First-principles data

We ran r2SCAN on Hf3ZrN [Cm] and found that its E_form is -0.84 eV atom⁻¹.
We ran r2SCAN on Mg6TiO8 [Fm-3m] and found that its E_form is -3.06 eV atom⁻¹.
We ran r2SCAN on Zr4Os2C [Fd-3m] and found that its E_form is -0.58 eV atom⁻¹.
When HfPtZn [Cmcm] is calculated with r2SCAN, the E_form is -0.91 eV atom⁻¹.
We ran r2SCAN on Nb4Au [I4/m] and found that its E_form is -0.05 eV atom⁻¹.
We ran r2SCAN+rVV10 on Y4Sb3Se [Cmmm] and found that its E_form is -1.58 eV atom⁻¹.
When Cu2CdSn3S8 [R-3m] is calculated with r2SCAN, the E_form is -0.53 eV atom⁻¹.
When Ag24Mg7CdF48 [P-1] is calculated with r2SCAN, the E_form is -1.94 eV atom⁻¹.